Cd<sub>2</sub>Si<sub>7</sub>P<sub>7</sub>Te<sub>2</sub> (space group P-3); r²SCAN+rVV10; net magnetization: 0.00 μB/atom
Nb2NS (space group P63/mmc); r²SCAN+rVV10; net magnetization: 0.00 μB/atom
Sr3Ir4Zn8 (space group I4/mmm); r²SCAN+rVV10; D<sub>calc</sub>: 8.92 g/cc; E<sub>compound</sub> − E<sub>competing</sub> phases: 75 meV/atom; E<sub>coh</sub> per atom: 3.58 eV/atom; electronic density of states at the Fermi level N(E<sub>F</sub>): 0.36 per eV per atom
Sc3Zr3C2S4 (space group R3m); r²SCAN; lowest optical phonon frequency at Γ: 73 1/cm; frequency of the highest optical mode at q = 0 neglecting LO–TO splitting: 538 1/cm
Hf<sub>3</sub>N<sub>4</sub> (space group P2/m); GGA-PBE; D<sub>calc</sub>: 8.78 g/cc; E<sub>compound</sub> − E<sub>competing</sub> phases: 96 meV/atom; E<sub>coh</sub> per atom: 7.25 eV/atom; vs expt.: Hf3N4 (cubic (c-Hf3N4), I-43d): density 13.06 g/cm³
Ti2V3Si (space group P63/mmc), no spin; r²SCAN; G: 54 GPa; modulus of elasticity in tension: 146 GPa
LiCu<sub>3</sub>HfSe<sub>4</sub> (space group P-43m); GGA-PBE; D<sub>calc</sub>: 5.75 g/cc; E<sub>compound</sub> − E<sub>competing</sub> phases: -2 meV/atom; E<sub>coh</sub> per atom: 3.95 eV/atom
KAuTe (space group Pmma); HSE; theoretical E<sub>g</sub>: 2.13 eV
epsilon-Bi<sub>2</sub>O<sub>3</sub>; r²SCAN; E<sub>f</sub>: -1.28 eV/atom; vs expt.: Bi2O3 (monoclinic, P21/c): formation enthalpy -574 kJ/mol (298 K)
BaCu<sub>2</sub>Si<sub>2</sub> (space group P4/nmm); r²SCAN; D<sub>calc</sub>: 5.48 g/cc; E<sub>compound</sub> − E<sub>competing</sub> phases: 130 meV/atom; E<sub>coh</sub> per atom: 4.06 eV/atom; electronic density of states at the Fermi level N(E<sub>F</sub>): 0.44 per eV per atom
Ta<sub>2</sub>Os<sub>2</sub>Ga (space group R-3m); r²SCAN; G: 120 GPa; modulus of elasticity in tension: 314 GPa
Cs<sub>4</sub>Au<sub>3</sub>I<sub>13</sub> (space group Im-3); r²SCAN+rVV10; E<sub>compound</sub> − E<sub>competing</sub> phases: 14 meV/atom
Mo<sub>3</sub>Co<sub>3</sub>As<sub>2</sub>P (space group P-62m); GGA-PBE; net magnetization: 0.00 μB/atom
K<sub>2</sub>PdTe<sub>2</sub> (space group Immm); HSE; net magnetization: 0.00 μB/atom
Sb2Te3 (space group P4/nmm); r²SCAN+D4; D<sub>calc</sub>: 6.77 g/cc; E<sub>compound</sub> − E<sub>competing</sub> phases: 180 meV/atom; electronic density of states at the Fermi level N(E<sub>F</sub>): 0.47 per eV per atom; vs expt.: Sb2Te3 (R-3m): density 6.5 g/cm³ (300 K)
Li2CoMn3O8 (space group R3m); r²SCAN; D<sub>calc</sub>: 4.54 g/cc; E<sub>compound</sub> − E<sub>competing</sub> phases: 23 meV/atom; E<sub>coh</sub> per atom: 4.89 eV/atom